B5N4P (I-4) by DFT (LDA) (remark: doubtful) -> effective mass of electrons 0.36 m_0
SnZrS2Te2 (Cm) by optB88-vdW (remark: doubtful: it includes the strain energy of another functional's geometry) -> enthalpy of formation -0.78 eV per atom
Cu2Sc2SeSTe2 (C2) by HISS -> calculated band gap 0.71 eV
rhombohedral lanthanum orthoferrite, (0001)-plane biaxial strain: -1.2% by BEEF-vdW (remark: doubtful) -> strain energy per atom 2.473 meV per atom, average in-plane stress (tensile positive) -2.943 GPa
La2PdCuGe2 (P-6m2), at 6 GPa by DFT-PBEsol -> softest optical mode frequency at q = 0 (negative if unstable) -36.11 cm^-1
LaZr3N4 (Cmmm) by DFT-r2SCAN -> volumetric mass density 7.260 g/cm3, mean distance to the closest neighbouring atom 2.310 angstrom, unit cell dimension a 6.789 angstrom, lattice parameter b 9.512 angstrom, unit-cell edge length c 3.319 angstrom, average La-site bond length (6 nearest neighbors) 2.512 angstrom
CaAl2S4 (calcium thioaluminate) (Cccm) by PET-OMAD-S (machine-learned potential) -> volume 21.2 A^3/atom
SrAl2O4 (C2) by DFT-r2SCAN -> enthalpy of formation -3.31 eV per atom [observed: SrAl2O4 (P21): formation enthalpy -2340.5 kJ/mol (298 K)]